Computed values

reaction Ru(CH3)Cp(CO)2(g) + 2 H2(g) → Ru(s) + 3 C2H4(g) + 2 CO(g) by optB88-vdW//rev-vdW-DF2 (remark: this method missed its lab check, putting depositions too far uphill) => electronic reaction energy 1.91 eV, reaction free energy with each gas at 1 bar (200 °C) 0.30 eV, reaction free energy with each gas at 1 bar (300 °C) -0.06 eV, reaction free energy with each gas at 1 bar (400 °C) -0.40 eV